Simulation summary

Ti2PdNi3Al2 in P-4m2 / PET-OMat-S (machine-learned potential) / compression modulus 160 GPa
rhombohedral Sr2CuGa in R3m / DFT-PBEsol / compression modulus 22 GPa
Co4Al4Si3Ge in I4mm / DFT-PBEsol / compression modulus 154 GPa
RuRh2Zn in I-4m2 / DFT-PBEsol / compression modulus 254 GPa
rhombohedral ordered AlAs0.5Sb0.5 in R-3m / PET-OMAD-S (machine-learned potential) / compression modulus 71 GPa
rock-salt CsBr in Fm-3m / DFT-PBEsol / compression modulus 13 GPa; vs measured: CsBr (CsCl structure, Pm-3m): bulk modulus 15.9 GPa (298 K, adiabatic)
tetragonal ordered Ba0.75Sr0.25NiSi in I4mm / DFT-PBEsol / compression modulus 25 GPa
CaP4 in P21/c / PET-OMAD-S (machine-learned potential) / compression modulus 50 GPa
tetragonal MnAlSi in I4mm / BEEF-vdW / compression modulus 174 GPa
orthorhombic CoCuPt8 in Cmmm / DFT-PBEsol / compression modulus 264 GPa
rhombohedral Cs3AsS3 in R3m / PET-MAD-S 1.6+D3(BJ) (machine-learned potential) / compression modulus 17 GPa
WMo3S8 in P-6m2 / PET-OMAD-S+D3(BJ) (machine-learned potential) / compression modulus 81 GPa